Computed values

[PBE+D3(BJ)] ordered Mg0.5Zn0.5O (space group R3m), (11-20) slab, 4.9 Å slab (remark: doubtful: it includes the strain energy of another functional's geometry): surface energy γ = 1.53 J/m^2
[PET-OMat-S (machine-learned potential)] GaIn2PAs2 (space group I-4m2), (1 0 0) slab, 4.2 Å slab: surface energy γ = 0.42 J/m^2
[SevenNet-l3i5+D3(BJ) (machine-learned potential)] silicon dioxide (space group Pna2_1), (0 1 0) slab, 10.6 Å slab: surface energy γ = 2.04 J/m^2 [expt.: SiO2 (phase not stated): mean surface energy = 0.287 J/m² (surface free energy in vacuo)]
[PBE+D3(BJ)] KAgTe (space group P4/nmm), (1 0 0) slab, 14.2 Å slab (remark: doubtful: it includes the strain energy of another functional's geometry): surface energy γ = 0.48 J/m^2